Computed values

| Crystal | Space group | System | Functional | Remark | Result |
|---|---|---|---|---|---|
| gaseous BiS | - | name: bismuth monosulfide | ωB97M-V without VV10//ωB97X-D3(BJ) | - | dipole moment 3.22 D |
| gaseous ReBr3 | - | - | PBE0-D3(BJ) | - | triplet energy relative to the quintet 42.6 kJ/mol; energy of the broken-symmetry singlet relative to the quintet 70.9 kJ/mol |
| α-Al2O3 | R-3c | C on O's site next to N on O's site, charge +1, spin 1, about C1 symmetry, nucleus: Al with 5 O at 1.85 to 2.02 Å and 1 N at 2.05 Å, 2.71 Å from the atom with the most spin | r2SCAN on HSE06 geometries | the ground state is unsure; the isotropic part lacks core polarization | ²⁷Al isotropic hyperfine coupling constant 26.0 MHz; b(²⁷Al) = (A∥ − A_iso)/2 2.44 MHz |
| c-BN | - | F interstitial (F_i), -1 charge state, 1 × 10²⁰ defects per cm³, excluding phonon scattering by free carriers | HSE06 (partly with r2SCAN force constants) + T-matrix and Boltzmann transport | the same calculation in r2SCAN missed its lab check on dopants that give free carriers; the defect's scattering is probably a little low | average phonon-defect relaxation rate 1/τ at 3 THz, force-constant change only 0.45 ns⁻¹; average phonon-defect relaxation rate 1/τ at 4 THz, force-constant change only 1.5 ns⁻¹; average phonon-defect relaxation rate 1/τ at 6 THz, force-constant change only 8.5 ns⁻¹; average phonon-defect relaxation rate 1/τ at 8 THz, force-constant change only 31 ns⁻¹; average phonon-defect relaxation rate 1/τ at 12 THz, force-constant change only 300 ns⁻¹; average phonon-defect relaxation rate 1/τ at 16 THz, force-constant change only 190 ns⁻¹ |
| polar orthorhombic ZrO2 | - | Ta-for-Zr substitution (Ta_Zr) | DFT (r2SCAN) | the spin is unsure | number of unpaired electrons in the +1 charge state 0.0; number of unpaired electrons in the 0 charge state 1; number of unpaired electrons in the -1 charge state 2; Ta local moment for q = 0 (PAW sphere) 0.57 Bohr magnetons; Ta local moment for q = -1 (PAW sphere) 1.09 Bohr magnetons |
| cubic diamond (C) | - | vacancy–Ge defect pair (V_C–Ge_C), spin magnetic moments of 1 and 2 μB in charge states +1 and 0, respectively | DD-r2SCAN | - | mass-weighted structural difference ΔQ = (Σ mi ΔR_i²)^½ between charge states +1 and 0 0.20 amu^½ Å; largest atom displacement on changing charge state, +1/0 0.02 Å |
| aqueous cleavage of the In-O bond of In(OH)2(H2O)-OGa(OH)2(H2O) (a cluster model of an oxide of In, Ga, Zn or Sn, such as IGZO or ITO) by oxalic acid | - | 3 additional explicit waters, etchant concentration 1 mol/L, via initial coordination of the entering group to the metal | ωB97M-V/C-PCM//B3LYP-D4 | this method missed its lab check; the metal has fewer neighbors than in many solids, so may react far more easily than its film; the metal may hold too few waters; ωB97M-V's barriers on metals are below measured ones; forms with a further bridge, which can be much lower, were left out | free energy of activation ΔG_act (25 °C, max. rise from reactants or any prior minimum) 80.0 kJ/mol; log10 k (Eyring, per bond, k in s⁻¹, 25 °C, 1 M etchant) -1.2 |
| amorphous In-Ga-Zn oxide (In:Ga:Zn = 3:1:1) | - | O atom (bonded to 2 In and 1 Zn at 1.90 to 2.15 Å), defect-free, quenched sample 4 | HSE06 on r2SCAN geometries | such values missed their lab check; a learned potential made the glass | ¹⁷O quadrupolar coupling constant C_Q 5.09 MHz |